Simulation summary

1. unsupported 8-cation-layer Hf0.5Zr0.5O2 (101) slab cleaved from the tetragonal P42/nmc phase, indexed on a 3.6 × 3.6 × 5.2 Å cell, Hf and Zr in alternate planes, in-plane lattice relaxed, with areas as cut, bare: LDA on r²SCAN+rVV10 geometries (remark: not checked against measurements) E_surf (mean of both faces) 1.2 J m-2, relative energy ΔE referenced to monoclinic P21/c bulk 303.4 meV per cation, bulk energy of the parent phase with respect to monoclinic P21/c bulk 84.7 meV per cation, absolute difference in E_vac between the top and bottom surfaces 0.23 eV
2. freestanding HfO2 membrane with (001) faces and 6 cation layers, derived from the antipolar orthorhombic Pbca polymorph, indexed on a 10.0 × 5.2 × 5.0 Å cell, at -3% biaxial strain, bare: LDA on r²SCAN+rVV10 geometries (remark: not checked against measurements) E_surf (mean of both faces, relative to the equally strained crystal) 2.1 J m-2, E − E_bulk(monoclinic P21/c, unstrained) 623.9 meV per cation, energy of the corresponding bulk at the same strain with respect to unstrained monoclinic (P21/c) bulk 81.6 meV per cation, absolute difference in E_vac between the top and bottom surfaces 0.00 eV
3. free-standing (001) slab of monoclinic (P21/c) ZrO2 with 2 cation layers, bare: r²SCAN on r²SCAN+rVV10 geometries (remark: not checked against measurements; it may have no barrier to the lower form; only metastable) E_surf (mean of both faces) 1.8 J m-2, relative energy ΔE referenced to monoclinic P21/c bulk 1514.0 meV per cation, absolute difference in E_vac between the top and bottom surfaces 0.02 eV